Simulation summary

compound; symmetry; theory; hole mass (along a) [m_e]
monoclinic Rb₃Co₂F₉; #5; r2SCAN+U; 29